Computed values

compound & space group & system & functional & remark & result \\
\hline
clean Si(001)-(2×1) surface with Ge as the topmost atomic layer & - & reaction P (adatom) + Ge (top layer) → P (top layer) + Ge (adatom) (an adatom's exchange into the top layer), 2.36 nm² simulation cell & r²SCAN+rVV10 & not checked against measurements & activation barrier 0.78 eV; backward reaction barrier 1.08 eV \\
a free-standing (-111) film of 5 cation layers cut from monoclinic (P21/c) HfO2 & - & with 1 × (3 O replaced by 2 N) on each face per 44 Å² cell & r²SCAN+rVV10 & not checked against measurements & specific surface energy (mean of both faces, relative to the crystal and free NH3 and H2O at 0 K) 3.6 J m⁻²; excess energy over the bulk monoclinic (P21/c) polymorph and free NH₃ and H₂O molecules at 0 K 971.7 meV per cation; substitution energy relative to the bare film per 3 O replaced with 2 N, with NH₃ as reactant and H₂O as product (negative if favourable) 5.626 eV; magnitude of the vacuum-level step across the film 0.00 eV; ionization energy shift with respect to the bare film (referenced to the bulk band edge, average of both faces) -0.35 eV \\
the reaction SiF3* → SiF2* + F* on Ru/Si-terminated CsCl-type RuSi(110) & - & - & r²SCAN+rVV10//rev-vdW-DF2 & the same calculation in rev-vdW-DF2 missed its lab check & forward activation barrier from the adsorbed reactant 1.06 eV \\
In₂O₃ (amorphous) & - & O atom (bonded to 3 In; 3.89 Å from the defect) at interstitial H (charge +1; as a hydroxyl; nearest metals In at 2.7 Å, In at 2.7 Å, In at 2.8 Å, In at 3.1 Å and In at 3.3 Å) & LAK on r²SCAN geometries & such values missed their lab check; a learned potential made the glass; includes a lasting rearrangement of the glass & C_Q (e²qQ/h) of ¹⁷O -4.75 MHz \\
ScSi(010) surface reaction cyclo[C(CH₂)CHCHCHCH](ad) → cyclo[C(CH₂)CCHCHCH](ad) + H(ad) (Sc/Si-terminated, axis convention c < a < b) & - & - & harmonic transition-state theory on RPBE//rev-vdW-DF2 & - & lg(k_fwd/s⁻¹) at 200 °C -4.3; lg(k_fwd/s⁻¹) at 300 °C -1.3; lg(k_fwd/s⁻¹) at 400 °C 0.8; log10 kb (s⁻¹ per site, unit coverages) at 300 °C 3.4; reactive sticking coefficient at 300 °C (log10) -1.3 \\
aqueous-phase scission of the germanium–oxygen bond in Ge(OH)F₂-OGe(OH)₃ (a molecular model for GeO₂) by the HF₂⁻ ion & - & 3 extra explicit H2O, [etchant] = 1 M, associative pathway & r²SCAN-D4/SMD//B3LYP-D4 & this method missed its lab check & Gibbs free energy barrier at 25 °C (largest rise from the reactants or any preceding minimum, including off-path minima) 40.9 kJ/mol; per-bond log10 TST rate (rate in s⁻¹) for 1 M etchant at T = 25 °C 5.6 \\
OBO(ads) → BO(ads) + O(ads) on the Rh(211) surface & - & - & optB88-vdW//rev-vdW-DF2 & not checked against measurements & energy change of the surface reaction, each species adsorbed on its own 0.34 eV \\
methyl-terminated OSG (SiCOH) with Me/Si ≈ 0.67 (Si₂₇C₁₈O₄₅H₅₄ cell) & - & reaction Si-CH3 + H2 → Si-H + CH4 of one molecule with one Si-CH3 bond, scission of a representative 1.84 Å bond, with 3 O and 1 C around the attacked silicon and 3 H and 1 Si around the leaving carbon, whose other bonds lie 110°, 110° and 111° from it & PBE0-D3(BJ) on r²SCAN+rVV10 geometries & the glass is a bond-switching model & calculated HOMO–LUMO gap at Γ of the initial molecule-free cell 7.97 eV; calculated reactant-state energy gap of the cell at the Gamma point (molecule alongside) 7.99 eV; calculated electronic gap of the cell at k = 0 in the transition state (TS) 6.29 eV; calculated Eg (supercell, Γ, product state) 8.02 eV \\
methylated amorphous SiO₂ with 2.8 Si-CH₃/nm² and 1.4 OH/nm² (model of SiOCH) & - & reaction O-[C3H9Si]* + Ru(EtCp)(NC4H4) → O-Ru(NC4H4)* + [C3H9Si]EtCp (Ru(EtCp)(NC4H4) = (ethylcyclopentadienyl)(pyrrolyl)ruthenium) at a full inhibitor layer of (dimethylamino)trimethylsilane (bound by SiMe3(NMe2) + H* → SiC3H9* + C2H7N; 0.7 per nm²), 1.45 nm² periodic slab model & HSE06-D3(BJ)//r²SCAN+rVV10 & not checked against measurements; a higher saddle may lie on the way; from a constrained structure, not a true saddle; one patch of a glass that a learned potential made; the slab may have a lower form & apparent barrier (transition state vs. separated reactants) 4.06 eV; surface reaction barrier starting from the adsorbed state 4.81 eV \\
amorphous SiOCN with 11% H (modelled as Si40O40N18C10H14) & - & reaction Si-N + NH3 → Si-NH2 + H-N of one molecule with one Si-N bond, at one 1.77 Å bond picked as typical, with the attacked Si bonded to 1 O and 3 N, and the leaving N to 3 Si at angles of 119° and 122° to the bond & PBE0-D3(BJ) on r²SCAN+rVV10 geometries & the same calculation in r2SCAN+rVV10 missed its lab check on reaction energies; the glass is a bond-switching model & net reaction energy E_rxn (reference: molecule in vacuum and empty glass matrix, negative values favorable) 1.22 eV \\
CH2 adsorbed on Si(100)-(2×1), with one H on each dimer atom & - & coverage 0.85 per nm², intact & r²SCAN+rVV10 & at best metastable, as a reacted form is lower in r2SCAN+rVV10; a bond of the surface opens & sum of the net atomic Bader charges over the adsorbate -1.28 e; vacuum energy level shift on adsorption 0.09 eV; unsigned net spin moment of the adsorbate by Hirshfeld population analysis 0.00 μB \\
compressively strained SiO₂/Si(001) (1.5% biaxial) & - & O atom (bonded to 2 Si at 1.61 to 1.68 Å with an angle of 131°; 3.1 Å from the defect's centre; 1.5 Å into the amorphous SiO2 from the interface) at a Si dangling bond (backed by three Si, a centre of the Pb family) (charge -1; 0.7 Å into the Si from the interface) in a stack & r²SCAN ΔSCF on HSE06 geometries & atoms' shifts narrowly missed their lab check; one small model of the interface & EB − ⟨EB⟩ for O 1s (average taken inside the amorphous SiO₂ without the defect) -1.51 eV \\
Ge4Se3S & P-1 & interstitial C, an ordered alloy & DD-RSH-CAM & a lower state may be missing; this method missed its lab check & (0/2−) thermodynamic transition level above the valence band edge 0.54 eV; (0/2−) thermodynamic transition level below the conduction band edge 0.89 eV \\
amorphous indium zinc oxide with an atomic In:Zn ratio of 1:3 & - & Zn atom (bonded to 5 O at 1.95 to 2.43 Å), melt-quench model no. 2, without defects & HSE06 on r²SCAN geometries & such values missed their lab check; a learned potential made the glass & ⁶⁷Zn quadrupolar coupling constant C_Q 27.5 MHz \\
the aqueous reaction H2O2 + Sn(OH)2(CH3)(OSn(OH)2(CH3)) → Sn(OH)3(CH3) + Sn(OH)2(CH3)(OOH) & - & undissociated molecules at 1 mol/L in pure water, no explicit solvent & ωB97M-V/SMD//B3LYP-D4 & checked against only a few measurements & ΔG_rxn at 25 °C -0.4 kJ/mol; reaction electronic energy 26.3 kJ/mol \\
gas-phase reaction AsMe2(hmds) → AsMe2 + hmds & - & hmds: bis(trimethylsilyl)amido & ωB97M(2)//PBE0-D3(BJ) & not checked against measurements & BDE at 298 K 303.5 kJ/mol \\
gas-phase DEA reaction SnHBr₂ + e⁻ → SnHBr⁻ + Br & - & - & B2GP-PLYP-D3(BJ)//ωB97X-D3(BJ) & not checked against measurements & thermodynamic energy threshold E_thr at 0 K 0.47 eV \\
monolayer Ga₂S₃ in the α-In₂Se₃ structure & - & +2% equibiaxial strain, uniform 180° polarization switching, no cell relaxation & r²SCAN+rVV10 & not checked against measurements & switching barrier 53.07 meV per 5-atom cell \\
the gas-phase dissociative ionization e⁻ + Ta(NEt)F3 → TaF3 + NEt⁺ (rearranged) + 2 e⁻ & - & - & r²SCAN-D4//ωB97X-D3(BJ) & not checked against measurements & thermodynamic energy threshold E_thr at 0 K 12.71 eV \\
reaction Rh(acac)(CO)* → Rh(acac)* + CO* on Al/Rh-terminated RhAl(110) & - & acac: acetylacetonate & RPBE//rev-vdW-DF2 & an earlier saddle may be higher & forward activation barrier from the adsorbed reactant 0.74 eV \\
hexagonal tungsten carbide (WC) & P-6m2, #187 & - & PBEsol + non-self-consistent spin-orbit coupling on rescaled r²SCAN geometries & not checked against measurements & area-normalized bulk ballistic conductance G_bal/A along [11-20] at 300 K 0.298 ×10¹⁵ S/m² \\
In-Ga-Zn oxide (amorphous, 1:3:6 metal atomic ratio) & - & Ga atom (bonded to 4 O at 1.81 to 1.91 Å), melt-quench model no. 4, without defects & r²SCAN with semicore states & such values missed their lab check; a learned potential made the glass & quadrupole interaction constant C_Q of the ⁷¹Ga nucleus 21.4 MHz \\
polar orthorhombic (Pca21) ZrO2 with Ba on 3.12% of the cation sites and compensating vacancies on 1.56% of the O sites & - & stress-free, one quasi-random Zr31BaO63 cell & r²SCAN & not checked against measurements & cell length a 5.308 Å; lattice parameter b 5.074 Å; unit-cell dimension along the c axis 5.126 Å \\
electron-induced ion-pair dissociation of gaseous W(CO)₂(NO) into CO⁺ and W(CO)(NO)⁻ & - & - & CCSD(T)//ωB97X-D3(BJ) & not checked against measurements; some of this molecule's thresholds have a large triples correction & thermodynamic energy threshold E_thr at 0 K 13.76 eV \\
isolated Se atom on a freestanding graphene monolayer with a single C vacancy defect & - & permeation TS & r²SCAN+rVV10 & - & ω_max of the guest (harmonic, fixed sheet) 454 1/cm; harmonic frequency of the adsorbate's 2nd highest mode (frozen substrate) 453 1/cm; harmonic wavenumber of the guest with the sheet held still (3rd highest mode, negative if imaginary) -268 cm-1 \\
H⁺ dissociation from aqueous [WO₂(C₂O₄)(OH)(H₂O)]⁻ to form [WO₂(C₂O₄)(OH)₂]²⁻ & - & ligand, in any protonation state: oxalate & PBE0-D3(BJ)/SMD//B3LYP-D4 with no outer waters and a literature proton hydration energy & the same calculation in ωB97M-V/SMD missed its lab check; the method's mean absolute error on like measurements is 4.1 log units & acid dissociation exponent at 25 °C 5.7 \\
clean MgO(100) surface & - & reaction Mg(acac)2* + 2 H* (on O) → Mg vacancy holding 2 H + Mg(acac)2(g) at a top Mg atom (originally bonded to 5 O), in-plane supercell area: 1.41 nm2 & ωB97M-V//r²SCAN+rVV10 & not checked against measurements; a state may be metastable; crowded by its periodic images & ΔE_des of the etch product 2.68 eV \\
P63mc 4H-SiC with 6.25% N occupancy of the Si sublattice (3.0×10²¹ cm⁻³) & - & dopants: neutral and periodic, site: quasi-cubic, neighbors: 4 C, lattice: undoped r2SCAN, site symmetry: m, SOC: off & LAK on r²SCAN geometries & not checked against measurements; another form is close in energy, and other methods may prefer it; the valence band edge is ill-defined & calculated center of gravity of the majority-spin in-gap impurity band relative to the valence-band maximum 0.85 eV; calculated lower edge of the majority-spin in-gap impurity band relative to the VBM 0.55 eV; calculated energy from the top of the valence band to the top of the majority-spin impurity band within the bandgap 1.14 eV; occupancy of the majority-spin in-gap impurity band 100 %; dopant (N) contribution to the spin-majority defect band in the gap 32 %; in-gap IB weight on the NN atoms of N (majority spin, ↑) 37 % \\
wurtzite Al₀.₆₇Sc₀.₃₃N doped with 4.17% La on the cation sites & - & fully relaxed, single Al₃₀Sc₁₆La₂N₄₈ SQS, single domain & GGA-PBEsol & not checked against measurements & elastic stiffness constant C11 271 GPa; elastic stiffness constant C12 142 GPa; elastic stiffness constant C13 126 GPa; elastic stiffness constant C33 184 GPa; elastic stiffness constant C44 87 GPa \\
Sb on Sn's site beside a vacancy of S in free-standing monolayer 1T-SnS2 & - & - & rev-vdW-DF2 & not checked against measurements & formation energy when neutral (from solid Sb, α-Sn and α-S) 2.00 eV \\
SiO adsorbed on the Mo (321) facet & - & - & detailed balance with unit sticking on optB88-vdW//rev-vdW-DF2 & the same calculation in rev-vdW-DF2 missed its lab check on binding energies & log10(k_des/s⁻¹) at 200 °C -28.7; log10(k_des/s⁻¹) at 300 °C -20.8; log10(k_des/s⁻¹) at 400 °C -15.3 \\
isolated neutral H–P diatomic system & - & lowest-energy electronic state found & scalar-relativistic r²SCAN & - & HOMO energy at 1.2 Å -6.59 eV \\